Computed values

Within PBEsol, randomly distributed substitutional Re on Ni sites in NiAl (Pm-3m, No. 221) (concentration 24% on the nickel sublattice, 11.8 per 100 sites overall) is found to have a N(EF) of 0.47 states/(eV atom).